{"compound": "monoclinic AgCu5I6", "space_group": "Pm, monoclinic", "system": "under uniaxial strain of +0.75% in the [010] direction", "method": "HSE06+D3(BJ)", "calculated smallest direct gap [eV]": 2.494}
{"compound": "cubic HfZn", "space_group": "Pm-3m, cubic", "method": "GGA-PBEsol", "shear modulus (Hill average) [GPa]": 52.11, "Young's modulus (Hill average) [GPa]": 137.7, "elastic constant C11 [GPa]": 160.3, "elastic constant C12 [GPa]": 112.4, "elastic constant C44 [GPa]": 87.07, "Poisson's ratio (Hill average)": 0.321}
{"compound": "tetragonal MoSiY", "space_group": "P4/nmm, tetragonal", "method": "RPBE", "remark": "without LO-TO splitting", "highest zone-center phonon [cm-1]": 330}
{"compound": "tetragonal CNTiV", "space_group": "P4/mmm, tetragonal", "system": "under uniaxial strain of -2% in the [001] direction", "method": "PW91", "density of states within about 0.2 eV of the Fermi level [states/eV per atom]": 0.527, "mean Fermi velocity [10⁵ m/s]": 4.947}
{"compound": "Tl", "space_group": "Im-3m", "method": "r²SCAN", "Poisson's ratio (Hill average)": 0.422, "longitudinal speed of sound in a polycrystal [km/s]": 1.875, "transverse speed of sound in a polycrystal [km/s]": 0.689, "elastic Debye temperature [K]": 75.13, "experiment": "Tl (P63/mmc): transverse speed of sound = 480 m/s, Debye temperature = 96 K (moderate-temperature value); Tl (hcp, P63/mmc): longitudinal speed of sound = 1630 m/s; Tl (α-Tl, hcp, P63/mmc): Poisson's ratio = 0.45"}
{"compound": "BaCaF2Br2", "space_group": "R3m", "method": "GGA-PBEsol", "volume [Å³/atom]": 25.6}
{"compound": "cubic CoFe7", "space_group": "Im-3m, cubic", "system": "under uniaxial strain of -3% in the [110] direction", "method": "GGA-PBE", "remark": "doubtful", "energy relative to the unstrained cell [meV/atom]": 7.858}
{"compound": "Nb2MnNi6As4", "space_group": "Pmn21", "method": "GGA-PBE", "lattice constant a [Å]": 3.641, "lattice constant b [Å]": 9.218, "lattice constant c [Å]": 10.61}